Calculated properties

Compound, Case, Functional, Remark, Result
a free-standing (011) film of 8 cation layers cut from polar orthorhombic (Pca21) HfO2, "polar axis c, with 1 × (OH⁻ added on the positive face and H⁺ added on the negative face) per 37 Å² cell", PBEsol on r2SCAN+rVV10 geometries, not checked against measurements, "γ_surf (mean of both faces, relative to the crystal and free H2O at 0 K) 1.15 J m⁻²; excess energy over the bulk monoclinic (P21/c) polymorph and free H₂O molecules at 0 K 392.3 meV per cation; E_rel of the parent crystal (reference: bulk monoclinic P21/c) 60.0 meV per cation"
"slab model of the monoclinic ZrO₂ (110) surface (P21/c, free-standing, 16 cation layers)", adsorbate-free, r2SCAN on r2SCAN+rVV10 geometries, not checked against measurements, γ_surf (mean of both faces) 1.49 J m⁻²; relative energy ΔE referenced to monoclinic P21/c bulk 224.5 meV per cation; absolute vacuum-level difference between the two surfaces 0.00 eV